At the r2SCAN+rVV10 level, a loss peak (mostly the O-H stretch of weakly hydrogen-bonded OH bonded to Si; the higher in wavenumber of 2 such) in the infrared difference spectrum (after less before, reacting groups only, field normal to the surface, 20 cm-1 line width) of the step O-H* + SiMe3(OEt) → O-SiMe2(OEt)* + CH4 on (101) surface of α-cristobalite SiO₂ with 4.9 Q³ silanols/nm² (1.6 nm² supercell) (remark: not checked against measurements; the product may have lower forms) shows an IR band strength lost per cell, taken as that of one line with the same peak amplitude of 7.6 km/mol. At the r2SCAN+rVV10 level, a loss peak (mostly the Si-H stretch of SiH bonded to three Si) in the infrared difference spectrum (after less before, reacting groups only, field normal to the surface, 20 cm-1 line width) of the step BCl3(g) → BCl2* + Cl* (at two bonded surface atoms (bare Si and bare Si)) on Si(110) surface with all other sites capped by H (1.3 nm² supercell) (remark: not checked against measurements; the product may have lower forms) shows an IR band strength lost per cell, taken as that of one line with the same peak amplitude of 28 km/mol.